Computed values

Ca-Ir-Sn compound CaIr₃Sn₇ in No. 167 by DFT (r2SCAN) → Ir quadrupolar coupling magnitude 165 MHz, position of the highest-frequency peak in the iridium NQR spectrum 89.5 MHz